Simulation summary

Compound, Symmetry, Case, Functional, Remark, Result
orthorhombic Mg5La6Ag, #65, -, DFT-PBEsol, -, θD^el 213.8 K
Zr6MnSnPb, P-6, -, DFT (LDA), -, ΔHf -0.3 eV/atom
monoclinic ZrSe3, #11, "substitutional bismuth on the selenium site (site 2 of 3), 1 of 24 replaced", DFT (LDA), -, theoretical ε(lowest unoccupied) − ε(highest occupied) 0.000 eV
monoclinic Cs16SeCl11Br4, #12, -, r2SCAN+D3(BJ)-ATM, -, largest atomic spin magnetic moment 0.873 μ_B
PdAuO2, P63/mmc, "Ga substituting for Au, 1 in 8", DFT (r2SCAN), -, density of states within about 0.4 eV of the Fermi energy 0.541 states/eV per atom
Pb5STe3Se, Imm2, -, DFT-PBEsol, doubtful: the gap is so narrow that the bands may be inverted, direction-averaged hole mass mh (harmonic mean) 0.139 m₀
rhombohedral Hf2MoFe3, #166, "substitutional rhenium on the molybdenum site, 1 of 4 replaced", PET-OMat-S (machine-learned potential), not the ground state, ΔE_sub -0.4 eV
monoclinic ordered In0.2Al0.8As0.4Sb0.6, #8, -, DFT-PBEsol, -, direction-averaged hole mass mh (harmonic mean) 0.159 m₀; Voigt–Reuss–Hill shear modulus 30.09 GPa; E_Hill 76.78 GPa; Poisson's ratio νH in the Hill approximation 0.276; empirically predicted hardness HV 4.544 GPa
(11-20)-oriented rhombohedral ordered Rb0.5Na0.5HgBr3 surface, #148, 3.6 Å slab, HSE12s+SOC, "doubtful: the cells may differ in a second way, such as a distortion that only some of them made, so their differences needn't come from the stated change", ionization potential 7.2 eV
rhombohedral Sn4SbP2, #166, -, hybrid DFT (HSE06), -, density of states within about 0.4 eV of the Fermi energy 0.302 states/eV per atom
monoclinic Sc10Sb5As3Se2, #6, -, r2SCAN+SOC, -, theoretical energy band gap 0.0 eV
tetragonal VAu, #129, "neutral gold-site vacancy, V-rich limit, 32-atom supercell", hybrid DFT (HSE06), doubtful: it includes the strain energy of another functional's geometry, defect formation energy 1.5 eV
tetragonal ordered Cs0.5Rb0.5HBr2, #97, -, SCAN+rVV10, doubtful, direction-averaged hole mass mh (harmonic mean) 1.118 m₀
Ti2VPd9, P4/mmm, "neutral Pd-on-V antisite, 48-atom cell", DFT (r2SCAN), -, mean outward NN displacement Δr around the defect 0.036 Å; maximum displacement of a host atom from its unrelaxed position 0.047 Å
(11-20)-oriented trigonal RhPd surface, #156, 6.8 Å slab, DFT (r2SCAN), -, average nearest-neighbor distance 2.611 Å; extent of the slab's atomic coordinates along the surface normal 5.416 Å; minimum nearest-neighbour distance 2.527 Å
(11-20)-oriented rhombohedral ordered Cd0.2Hg0.6Zn0.2Te surface, #160, 9.1 Å slab, DFT (r2SCAN), -, γ_surf 0.2 J/m2
tetragonal TiTa2Nb5, #139, "substitutional zirconium on the titanium site, 1 of 4 replaced", hybrid DFT (HSE06), -, ΔE_sub 0.2 eV
tetragonal Rb2SrCdAs2, #115, "neutral rubidium-site vacancy, 24-atom cell, chemical potentials of the pure elements", DFT (r2SCAN), -, defect formation energy 2.3 eV
2H-NbSe2, -, "substitutional hafnium on the niobium site, 1 of 8 replaced", GFN1-xTB (tight binding), doubtful: it relaxed to a cell whose proportions differ from the given one's by over 8%, density of states within about 0.4 eV of the Fermi energy 1.012 states/eV per atom
monoclinic RbIn5S8, #12, "substitutional selenium on the sulfur site (site 4 of 4), 1 of 16 replaced", r2SCAN+SOC, doubtful: it includes the strain energy of another functional's geometry, ΔE_sub 0.2 eV
Ag4Al3, Immm, -, DFT (r2SCAN), -, volume 16 Å³/atom
monoclinic GaAlNSb, #9, -, MACE-MPA-0 (machine-learned potential), -, volume 19 Å³/atom
tetragonal BaAl2Sn2, #139, -, DFT (r2SCAN), -, theoretical energy band gap 0.0 eV
(100)-oriented orthorhombic Ta3Mo surface, #51, 11.5 Å slab, vdW-DF-cx, -, vacuum work function 4.4 eV
monoclinic ordered TaSe1.75S0.25, #8, -, r2SCAN+D3(BJ), doubtful: it includes the strain energy of another functional's geometry, ΔHf -0.9 eV/atom
tetragonal LiAg3Cl4, #121, -, DFT-PBEsol, -, average electron effective mass 0.35 m₀
trigonal NaSrLaBr6, #143, -, hybrid DFT (HSE06), -, theoretical largest gap near EF 5.100 eV; theoretical ε(lowest unoccupied) − ε(highest occupied) 5.100 eV
monoclinic Sr3MgC8, #8, -, BEEF-vdW, doubtful, direction-averaged hole mass mh (harmonic mean) 7.649 m₀
CoPt3, P4/mmm, "(110) surface, 5.8 Å film", DFT (LDA), -, density of states within about 0.2 eV of the Fermi energy 1.479 states/eV per atom; spin polarization P close to the Fermi level -28.77 %; largest atomic spin magnetic moment 2.034 μ_B
monoclinic Sc2ZnSnN4, #6, "substitutional magnesium on the zinc site, 1 of 4 replaced", DFT (r2SCAN), -, lattice parameter a 5.318 Å; lattice parameter b 3.474 Å; c lattice constant 6.052 Å; mean dopant-site bond length (CN = 4) 2.113 Å; change in cell volume per atom 0.264 %
tetragonal Ca5Au4In, #123, "substitutional zinc on the gold site (site 2 of 2), 1 of 16 replaced", PET-OMat-S (machine-learned potential), -, ΔE_sub 1.1 eV
trigonal InAl5N5As, #156, "substitutional silicon on the nitrogen site (site 1 of 5), 1 of 15 replaced", DFT (r2SCAN), -, ΔE_sub 4.6 eV